Task: estimate the HSE06-D3(BJ)//r2SCAN+rVV10 result for the ligand transfer F* + GeCl4 → Cl* + GeFCl3, which hands Cl to a top Zn atom (originally bonded to 5 F) on ZnF₂ (110) (1.65 nm^2 surface supercell) (remark: not checked against measurements).
Answer: adsorption energy before reaction (negative if bound) -0.79 eV, reaction energy (from the separated reactants to the separated products) -0.02 eV, reaction energy (from the separated reactants to the adsorbed products, before desorption) -0.52 eV, desorption energy of the gaseous product 0.50 eV and reaction energy (from the separated reactants to the separated products, in the surface's lowest form found) -0.13 eV

Task: estimate the RPBE//r2SCAN+rVV10 result for the reaction In-O-H* + SiMe3(NMe2) → In-O-SiMe3* + HNMe2 (next cycle's ligand exchange; following O-H* + InMe3 → O-InMe2* + CH4 and then O-InMe2* + H2O → O-InMe(OH)* + CH4 and then O-InMe(OH)* + H2O → O-In(OH)2* + CH4; the grafted In is bonded to one O and one OH of the surface) on α-cristobalite SiO₂(101) with a single-silanol density of 4.9 nm⁻² (slab area 1.63 nm² per cell) (remark: not checked against measurements; the starting surface has a lower form).
Answer: adsorption energy before reaction (negative if bound) 0.16 eV, reaction energy (from the separated reactants to the separated products) -0.61 eV, reaction energy (from the separated reactants to the separated products, at the best site found) -0.50 eV, reaction energy (from the separated reactants to the adsorbed products, before desorption) -0.88 eV and desorption energy of the gaseous product 0.27 eV

Q: What does RPBE//r2SCAN+rVV10 give for the reaction Al(CH3)3(g) → Al(CH3)2* + CH3* (dissociative adsorption; Al(CH3)2 goes to the P atom and CH3 to the Ga atom) at the two atoms of one dimer (bare Ga and bare P) on adsorbate-free GaP(001) in the 2×4 mixed-dimer structure (periodic surface cell, 2.36 nm²) (remark: not checked against measurements)?
A: The adsorption energy before reaction (negative if bound) is -0.54 eV and the reaction energy (from the separated reactants to the product) is -0.59 eV.

Q: What does rev-vdW-DF2//r2SCAN+rVV10 give for the etch step (*NH)2(*O)SiF + HF(g) → (*NH)2SiF2 + *OH (HF breaking the Si-O back bond) on NH₂/OH/NH-terminated a-Si₂N₂O (1.7, 3.4 and 3.4 groups/nm², respectively) (Si site with initial bond lengths Si–F 1.59 Å, Si–O 1.64 Å, Si–N 1.69 and 1.71 Å, 1.64 Å bond cleaved, 1.18 nm² cell) (remark: not checked against measurements; one patch of a glass that a learned potential made; one site of one small amorphous model; the surface is metastable, as it has a lower form)?
A: The adsorption energy before reaction (negative if bound) is -0.93 eV.

Task: estimate the rev-vdW-DF2//r2SCAN+rVV10 result for the reaction N2H4 → NH2* + NH2* (dissociative adsorption) on pristine Pt(111) surface (periodic surface cell, 1.07 nm²) (remark: not checked against measurements; its electronic state is in doubt).
Answer: adsorption energy before reaction (negative if bound) -1.50 eV and reaction energy (from the separated reactants to the product, at the best site found) -1.79 eV

Q: What does RPBE//r2SCAN+rVV10 give for the reaction N-Si(SiCl3)Cl2* + NH2 → N-Si(SiCl3)Cl(NH2)* + Cl (ligand's substitution by a radical; following N-H* + Si2Cl6 → N-Si(SiCl3)Cl2* + HCl; the grafted Si is bonded to one NH of the surface; SiCl3 = trichlorosilyl) on β-Si₃N₄(0001) surface with 6.0 NH₂/nm² and 6.0 NH/nm² (slab area 1.50 nm² per cell) (remark: not checked against measurements; a state is metallic, and so sensitive to the k-mesh; the surface has already gained unpaired spins)?
A: The adsorption energy before reaction (negative if bound) is -0.88 eV.

Q: What does HSE06-D3(BJ)//r2SCAN+rVV10 with a ωB97M-V cluster correction give for the etch step (*Ge)2(*GeBr)GeBr + NH3(g) → (*Ge)2(*GeBr)Ge(NH2) + HBr(g) (NH3 replacing Br) on Br/Ge(100)-(2×1) with Br-Ge-Ge-Br dimers (supercell cross-section 1.28 nm²) (remark: not checked against measurements)?
A: The adsorption energy before reaction (negative if bound) is -0.19 eV, the reaction energy (from the separated reactants to the separated products) is 0.81 eV, the reaction energy (from the separated reactants to the adsorbed products, before desorption) is 0.57 eV and the desorption energy of the gaseous product is 0.24 eV.

Q: What does rev-vdW-DF2//r2SCAN+rVV10 give for the ligand transfer F* + SiBr4 → Br* + SiFBr3, which hands Br to a top In atom (originally bonded to 3 O and 3 F) on fluorinated bixbyite In₂O₃(111) with 3.4 F/nm² (1.78 nm^2 surface supercell) (remark: not checked against measurements; the reagent may bind far more strongly at the surface's O)?
A: The adsorption energy before reaction (negative if bound) is -0.70 eV.

Q: What does ωB97M-V//r2SCAN+rVV10 give for the reaction AsH3(g) + Cl* → AsH2* + HCl(g) (exchange with a surface group; the molecule's H atom bonds to the surface group's Cl atom, and the rest of the molecule stays on the surface) at a surface Ga atom on otherwise bare GaSb(110) (H on an adjacent Sb, 1.58 nm² surface cell) (remark: not checked against measurements)?
A: The adsorption energy before reaction (negative if bound) is -0.84 eV, the reaction energy (from the separated reactants to the separated products) is 0.54 eV, the reaction energy (from the separated reactants to the adsorbed products, before desorption) is 0.06 eV and the desorption energy of the gaseous product is 0.48 eV.

Q: What does RPBE//r2SCAN+rVV10 give for the reaction AsH3(g) → AsH2* + H* (dissociative adsorption) at the two atoms of one dimer (bare As and bare As) on bare AlAs(001)-c(4×4)β (dimer in the middle of its block, 1.28 nm² surface cell) (remark: not checked against measurements)?
A: The adsorption energy before reaction (negative if bound) is 0.16 eV.

Task: estimate the HSE06-D3(BJ)//r2SCAN+rVV10 result for the ligand transfer F* + AlCl3 → Cl* + AlFCl2, which hands Cl to a top Al atom (originally bonded to 2 O and 2 F) on amorphous Al2O3 with 7.2 F per nm² (1.11 nm² cell) (remark: not checked against measurements; one patch of a glass that a learned potential made; the surface is metastable, as it has a lower form).
Answer: adsorption energy before reaction (negative if bound) -2.06 eV, reaction energy (from the separated reactants to the separated products) -0.03 eV, reaction energy (from the separated reactants to the adsorbed products, before desorption) -1.81 eV and desorption energy of the gaseous product 1.77 eV

Task: estimate the HSE06-D3(BJ)//r2SCAN+rVV10 result for the ligand transfer F* + SiH2Cl2 → Cl* + SiH2FCl, which hands Cl to a top Li atom (originally bonded to 5 F) on LiF(100) (1.18 nm² cell) (remark: not checked against measurements).
Answer: adsorption energy before reaction (negative if bound) -0.52 eV, reaction energy (from the separated reactants to the separated products) -0.26 eV, reaction energy (from the separated reactants to the adsorbed products, before desorption) -0.81 eV and desorption energy of the gaseous product 0.55 eV